DFT results

crystal & symmetry & theory & result \\
\hline
Sc4BiSbN & Cmcm, No. 63 & r²SCAN & ⟨V_Bader⟩(Sc) 12.1 Å^3; ⟨V_Bader⟩(Bi) 40.8 Å^3; ⟨V_Bader⟩(Sb) 40.4 Å^3; ⟨V_Bader⟩(N) 14.3 Å^3 \\
ZrTi2Ge & Cmcm & r²SCAN & ⟨V_Bader⟩(Zr) 16.5 Å^3; ⟨V_Bader⟩(Ti) 15.1 Å^3; ⟨V_Bader⟩(Ge) 25.5 Å^3 \\
Fe3TeO8 & P2, No. 3 & r²SCAN+U & ⟨V_Bader⟩(Fe) 7.4 Å^3; ⟨V_Bader⟩(Te) 8.4 Å^3; ⟨V_Bader⟩(O) 11.8 Å^3 \\
SrAsO3 & Cm, No. 8 & r²SCAN & ⟨V_Bader⟩(Sr) 18.1 Å^3; ⟨V_Bader⟩(As) 13.6 Å^3; ⟨V_Bader⟩(O) 16.7 Å^3 \\
HfTi2NiPd3As4 & Pm, No. 6 & r²SCAN & ⟨V_Bader⟩(Hf) 13.4 Å^3; ⟨V_Bader⟩(Ti) 10.6 Å^3; ⟨V_Bader⟩(Ni) 13.1 Å^3; ⟨V_Bader⟩(Pd) 17.9 Å^3; ⟨V_Bader⟩(As) 20.2 Å^3 \\
Mo2AsS2 & P21/m, No. 11 & r²SCAN & ⟨V_Bader⟩(Mo) 13.4 Å^3; ⟨V_Bader⟩(As) 20.8 Å^3; ⟨V_Bader⟩(S) 19.4 Å^3 \\
Ti6Si2B & P-62m, No. 189 & r²SCAN & ⟨V_Bader⟩(Ti) 11.6 Å^3; ⟨V_Bader⟩(Si) 22.8 Å^3; ⟨V_Bader⟩(B) 16.1 Å^3 \\
Y2Mg17 & R-3m, No. 166 & r²SCAN & ⟨V_Bader⟩(Y) 24.0 Å^3; ⟨V_Bader⟩(Mg) 15.9 Å^3 \\
Hf2Ir5Si3 & Cmc21, No. 36 & r²SCAN & ⟨V_Bader⟩(Hf) 12.1 Å^3; ⟨V_Bader⟩(Ir) 19.5 Å^3; ⟨V_Bader⟩(Si) 9.2 Å^3 \\
ZnPdF4 & C2/c, No. 15 & r²SCAN & ⟨V_Bader⟩(Zn) 8.8 Å^3; ⟨V_Bader⟩(Pd) 14.8 Å^3; ⟨V_Bader⟩(F) 12.6 Å^3 \\
SrPtIn3 & Pnma, No. 62 & r²SCAN & ⟨V_Bader⟩(Sr) 20.5 Å^3; ⟨V_Bader⟩(Pt) 26.5 Å^3; ⟨V_Bader⟩(In) 25.9 Å^3 \\
BaPt2InGa & P4/nmm, No. 129 & r²SCAN & ⟨V_Bader⟩(Ba) 24.5 Å^3; ⟨V_Bader⟩(Pt) 26.4 Å^3; ⟨V_Bader⟩(In) 20.5 Å^3; ⟨V_Bader⟩(Ga) 14.7 Å^3 \\